First-principles data

PBE0-D3(BJ)/SMD//B3LYP-D4 predicts that Si–H bond scission by HF(aq) in the Si(SiH₃)₃–H cluster model of Si (6 further explicit waters, etchant at 1 mol/L, associative path) (remark: this method missed its lab check) has a ΔGRC relative to isolated reactants (T = 25 °C) of 27.6 kJ mol⁻¹, a ΔG(INT) vs. separated reactants (adduct, 25 °C) of 88.2 kJ mol⁻¹, a ΔG(separated reactants → TS2) for Si–H bond cleavage with transfer of H at 25 °C of 92.1 kJ mol⁻¹ and a ΔGPC relative to isolated reactants (T = 25 °C) of 0.0 kJ mol⁻¹.
r2SCAN+rVV10 gives tetragonal (P42/nmc) HfO₂ co-doped with 3.12 at.% Ca and 3.12 at.% W (cation basis) (stress-free, one quasi-random Hf30CaWO64 cell) a mean Bader charge on Ca atoms of 1.59 e, a mean Bader charge on Hf atoms of 2.74 e, a mean Bader charge on W atoms of 3.10 e and a mean Bader charge on O atoms of -1.36 e.